DFT results

compound  symmetry  method  calculated band gap [eV]
orthorhombic SrPb$_{3}$Sb$_{2}$O  Imm2  HSE06  0.2